{"formula": "BeZrGe", "sg": "P63/mmc", "case": "spin-orbit: if heavy", "xc": "r²SCAN", "r2SCAN resistivity of a square wire of width 8 nm at 300 K, including any spin-orbit correction [μΩ-cm]": 67.9}
{"formula": "Sc5Si2S3", "sg": "Cmmm", "xc": "r²SCAN", "r2SCAN resistivity of a square wire of width 8 nm at 300 K, including any spin-orbit correction [μΩ-cm]": 37.6, "Drude relaxation time at 300 K (r2SCAN, with any spin-orbit correction) [fs]": 12.7, "Ziman resistivity ρe-ph at T = 77 K (r²SCAN plus SOC correction, if any) [μΩ-cm]": 3.88, "r2SCAN plasma frequency [eV]": 3.42, "relative increase in electron-phonon resistivity with temperature at 300 K in r²SCAN (spin-orbit correction included, if any) [% per K]": 0.381, "r2SCAN electrical resistivity anisotropy ratio (max/min, including any SOC correction)": 2.26}
{"formula": "Sc2YO4", "sg": "Cmcm", "xc": "r²SCAN", "r2SCAN resistivity of a square wire of width 8 nm at 300 K, including any spin-orbit correction [μΩ-cm]": 36.1, "electron mean free time in the Drude model at 300 K [fs]": 10.6, "Ziman resistivity ρe-ph at T = 77 K (r²SCAN plus SOC correction, if any) [μΩ-cm]": 4.41, "r2SCAN plasma frequency [eV]": 2.85, "relative increase in electron-phonon resistivity with temperature at 300 K in r²SCAN (spin-orbit correction included, if any) [% per K]": 0.440, "r2SCAN electrical resistivity anisotropy ratio (max/min, including any SOC correction)": 7.23}
{"formula": "ZnSc3O", "sg": "Pm-3m", "xc": "r²SCAN", "r2SCAN resistivity of a square wire of width 8 nm at 300 K, including any spin-orbit correction [μΩ-cm]": 38.9, "Drude relaxation time at 300 K (r2SCAN, with any spin-orbit correction) [fs]": 22.6, "Ziman resistivity ρe-ph at T = 77 K (r²SCAN plus SOC correction, if any) [μΩ-cm]": 2.24, "r2SCAN plasma frequency [eV]": 3.02, "relative increase in electron-phonon resistivity with temperature at 300 K in r²SCAN (spin-orbit correction included, if any) [% per K]": 0.408, "r2SCAN electrical resistivity anisotropy ratio (max/min, including any SOC correction)": 1.00}
{"formula": "Ti2SiN", "sg": "P63/mmc", "xc": "r²SCAN", "r2SCAN resistivity of a square wire of width 8 nm at 300 K, including any spin-orbit correction [μΩ-cm]": 17.5, "Drude relaxation time at 300 K (r2SCAN, with any spin-orbit correction) [fs]": 15.4, "Ziman resistivity ρe-ph at T = 77 K (r²SCAN plus SOC correction, if any) [μΩ-cm]": 1.14, "bare plasma frequency from the r2SCAN functional, after any correction for spin-orbit effects [eV]": 4.94, "relative increase in electron-phonon resistivity with temperature at 300 K in r²SCAN (spin-orbit correction included, if any) [% per K]": 0.434, "resistivity anisotropy ρ_max/ρ_min": 4.53}
{"formula": "GaScSi", "sg": "Cmcm", "case": "spin-orbit: if heavy", "xc": "r²SCAN", "r2SCAN resistivity of a square wire of width 8 nm at 300 K, including any spin-orbit correction [μΩ-cm]": 20.4}
{"formula": "LaCs2S2", "sg": "R-3m", "case": "spin-orbit: if heavy", "xc": "r²SCAN", "r2SCAN resistivity of a square wire of width 8 nm at 300 K, including any spin-orbit correction [μΩ-cm]": 59.1}
{"formula": "GaBe4Cu3Ni2", "sg": "P4/mmm", "case": "spin-orbit: if heavy", "xc": "r²SCAN", "r2SCAN resistivity of a square wire of width 8 nm at 300 K, including any spin-orbit correction [μΩ-cm]": 13.8}
{"formula": "Mg4PdCu", "sg": "I422", "case": "spin-orbit: if heavy", "xc": "r²SCAN", "r2SCAN resistivity of a square wire of width 8 nm at 300 K, including any spin-orbit correction [μΩ-cm]": 18.7}
{"formula": "B2 RhY", "case": "spin-orbit: if heavy", "xc": "r²SCAN", "r2SCAN resistivity of a square wire of width 8 nm at 300 K, including any spin-orbit correction [μΩ-cm]": 18.6}
{"formula": "La3As2Se", "sg": "Immm", "case": "spin-orbit: if heavy", "xc": "r²SCAN", "r2SCAN resistivity of a square wire of width 8 nm at 300 K, including any spin-orbit correction [μΩ-cm]": 42.9}
{"formula": "In3Ag3Mg8", "sg": "P4/mmm", "case": "spin-orbit: if heavy", "xc": "r²SCAN", "r2SCAN resistivity of a square wire of width 8 nm at 300 K, including any spin-orbit correction [μΩ-cm]": 13.2}